compound, symmetry, system, functional, remark, me* [m_e]
GeSiO4, P21, -, DFT (LDA), -, 0.54
Cs2LiInCl6, R-3m, +1.6% biaxial strain in the (0001) plane, DFT-PBEsol, -, 0.72
InGaO₃, R3̄, "+1.12% shear, axes [11̄00] and [112̄0]", DFT (r2SCAN), -, 0.20
HfZrGe₂O₈, Cm, -, DFT (r2SCAN), -, 0.61
WMoSe₂Te₂, Imm2, +3% [001] uniaxial strain, rSCAN, -, 0.57
Cs₄SnGeBr₁₂, R3̄m, "+2.25% shear, axes [11̄00] and [0001]", DFT-PBEsol, -, 0.37
BaSrTi2O6, P4/mmm, -, DFT-PBEsol, -, 0.55
CsBa2PBr2, P-6m2, -, RPBE, -, 0.46
M'-type YTaO₄, -, -1.5% isotropic strain within the (001) plane, DFT-PBE, -, 1.79
AlGa3N4, P3m1, -, DFT-PBE, -, 0.21
ordered In₀.₅Al₁.₅O₃, Cm, lattice parameters set to GaAl₃O₆ values, DFT (LDA), -, 0.37
Cs₂SnPbI₆, P4/m, -, PBE+D3, -, 0.16
HfSnO₄, Cmmm, -0.8% isotropic strain within the (100) plane, AM05, -, 0.32
Al4PAs2Sb, Pmm2, -, PBE+D4, -, 0.24
half-Heusler ScNiSb, F4̄3m, -, DFT-PBE, doubtful: the gap is so narrow that the bands may be inverted, 0.82
Na₆S₅O, P31m, -, mBJ, -, 0.43
ZnCdSn₄O₆, Cm, -, DFT-PBE, -, 0.79
ScInTiSiO₇, P1, lattice parameters set to ScInGeSiO₇ values, DFT (LDA), -, 0.79
InYAl₂N₄, P4̄2m, -, r2SCAN+rVV10, -, 0.24
Ca₃AsSb, Pmm2, -1% isotropic strain within the (001) plane, RPBE, -, 0.80
TiGeO4, P-421m, on the lattice of SnGeO4, AM05, -, 1.67
ZrGeO₄, Pmn2₁, -, MS2, -, 0.38
Ga₅AlN₆, R3, -1% [0001] uniaxial strain, PBEsol+D3(BJ), -, 0.20
Sr₂ScNbO₆, I4/m, +3% [100] uniaxial strain, LAK, doubtful: the result may have an error that comes from the set-up or the analysis, 0.82